Within r²SCAN, HfFeCu2 (space group No. 160) is found to have a largest atomic moment of 2.30 μB, a magnetisation of 0.00 T, a size of the spin polarisation at Fermi level of 0.00 % and a lead of parallel spins over the best other order of -10 meV per magnetic atom.
Pd2S (space group P41212) was studied in r2SCAN+rVV10, where its net moment equals 0.0 μB per atom.
Within r2SCAN+rVV10, Nb2SeO6 (space group P2) is found to have a net moment of 0.0 μB per atom.
NiPd4Au6 (space group No. 12) was studied in GGA-PBEsol (remark: the magnetic order is undecided), where its net moment equals 0.0 μB per atom.
Sr7LaTi6V2N16 (space group No. 99) (double counting: fixed, bands: pbesol, kelvin: 600) was studied in PBEsol+DMFT at 600 K with a fixed double counting, paramagnetic, where its paramagnet's gap by DMFT equals 0.0 eV, its mass enhancement by DMFT equals 2.45, its electronic heat capacity coefficient γ by DMFT, per formula unit equals 46.3 mJ/(mol K²), its paramagnet's largest lasting local moment along one axis by DMFT equals 0.77 μB and its largest instantaneous local moment along one axis by DMFT equals 1.72 μB.
Within r2SCAN+rVV10, Bi2Ge2S5 (space group No. 2) is found to have a density of 5.48 g/cm³, an energy above competing phases of 45 meV/atom and a cohesive energy of 3.52 eV/atom.
Within PBEsol+DMFT at 600 K with a fixed double counting, Ti4CoPd11 (space group Amm2) (double counting: fixed, bands: pbesol, kelvin: 600) is found to have a magnetic ions' share of the states at the poorer edge of the gap by DMFT, taken as 0 if there is no gap or a wide band sets it of 0.00 %.
Within r²SCAN, ZB GaAs is found to have a calculated band gap of 1.0 eV. Experiment gives it a band gap of 1.43 eV (zincblende).